Simulation summary

[r²SCAN (VASP, unrelaxed)] substitutional Se on Ge site 7 (3 Ti, 2 Ge and 1 Si neighbors) in plane 1 of the amorphous Ti0.50(Si,Ge)0.50/Si0.5Ge0.5 contact (wide sample 3): segregation energy relative to the bulk = -2.11 eV, electron SBH shift = -0.0797 eV
[r²SCAN (VASP, relaxed)] amorphous Ti0.50Si0.50 contact on Si (sample 15) with Ga in place of the Si atom at site 8 in the film (adjacent to 7 Ti and 2 Si): segregation energy relative to the bulk = -0.433 eV, electron SBH shift = -0.0334 eV, volume expansion caused by the dopant = 2.46 Å3
[HSE06 + SOC] As_Ge on the film side of the a-Ti0.50(Si,Ge)0.50/Si0.5Ge0.5 interface (site 6, coordinated by 5 Ti and 2 Si, sample 6): segregation energy relative to the bulk = -1.18 eV, electron SBH shift = -0.019 eV
[r²SCAN (our DFT code, unrelaxed)] substitutional gallium impurity at the a-Ti0.33(Si,Ge)0.67-on-Si0.5Ge0.5 contact (sample 4, atomic plane 3, Si site 1, first shell of 3 Ge and 1 Si): segregation energy relative to the bulk = -0.396 eV, electron SBH shift = 0.492 eV
[PET-MAD (a learned potential, unrelaxed)] S_Ge on the film side of the a-Ti0.62(Si,Ge)0.38/Si0.5Ge0.5 interface (site 7, coordinated by 8 Ti and 1 Si, sample 3): segregation energy relative to the bulk = -2.29 eV
[r²SCAN (our DFT code, unrelaxed)] B substituting for Si in plane 3 (site 1, 4 Si neighbors) at the a-Ti0.33Si0.67/Si interface, sample 2: segregation energy relative to the bulk = -0.5 eV, electron SBH shift = 0.484 eV
[r²SCAN (our DFT code, unrelaxed)] In for Si in the film (site 10, with 4 Ti and 3 Si as neighbours) at a contact of amorphous Ti0.50Si0.50 on Si, wide sample 10: segregation energy relative to the bulk = -1.49 eV, electron SBH shift = 0.00818 eV
[r²SCAN (VASP, relaxed, force limit: 0.01)] As replacing Si in atomic plane 1 of the interface between amorphous Ti0.50Si0.50 and Si (site 4, coordinated to 3 Ti and 3 Si, wide sample 1): segregation energy relative to the bulk = -0.529 eV, electron SBH shift = -0.037 eV, volume expansion caused by the dopant = 4.15 Å3
[PET-MAD (a learned potential, unrelaxed)] Se for Si in plane 1 (site 2, with 3 Ti and 3 Si as neighbours) at a contact of amorphous Ti0.50Si0.50 on Si, wide sample 4: segregation energy relative to the bulk = -1.16 eV
[r²SCAN (VASP, relaxed, force limit: 0.01)] P substituting for Si in plane 4 (site 1, 4 Si neighbors) at the a-Ti0.33Si0.67/Si interface, sample 1: segregation energy relative to the bulk = -0.481 eV, electron SBH shift = -0.763 eV, volume expansion caused by the dopant = -1.20 Å3
[PET-MAD (a learned potential, unrelaxed)] C in a void of the film (site 1, with 1 Ti as neighbours) at a contact of amorphous Ti0.50Si0.50 on Si, sample 11: segregation energy relative to the bulk = 0.36 eV
[r²SCAN (VASP, relaxed, force limit: 0.01, spin orbit: False)] Si/amorphous Ti0.62Si0.38 interface (sample 2) with Sb in place of Si at site 3 of layer 1 (neighboring atoms: 4 Ti and 3 Si): segregation energy relative to the bulk = -0.546 eV, electron SBH shift = -0.197 eV, volume expansion caused by the dopant = 7.49 Å3
[PET-MAD (a learned potential, unrelaxed)] interstitial In in the amorphous film of an a-Ti0.33(Si,Ge)0.67/Si0.5Ge0.5 contact (site 1, 4 Ge and 3 Si neighbors, sample 1): segregation energy relative to the bulk = 0.0937 eV
[r²SCAN (VASP, relaxed)] Sn for Si in plane 2 (site 3, with 1 Ti and 4 Si as neighbours) at a contact of amorphous Ti0.62Si0.38 on Si, sample 1: segregation energy relative to the bulk = -0.206 eV, electron SBH shift = -0.0292 eV, volume expansion caused by the dopant = 7.68 Å3
[r²SCAN (VASP, relaxed)] Al substituting for Si in plane 2 (site 1, 4 Si neighbors) at the a-Zr0.50Si0.50/Si interface, sample 1: segregation energy relative to the bulk = -0.936 eV, electron SBH shift = 0.201 eV, volume expansion caused by the dopant = -2.50 Å3
[PET-MAD (a learned potential, unrelaxed)] B in a void on the film side of the a-Ti0.50(Si,Ge)0.50/Si0.5Ge0.5 interface (sample 4, site 3, coordinated by 1 Ti, 2 Ge and 1 Si): segregation energy relative to the bulk = 0.525 eV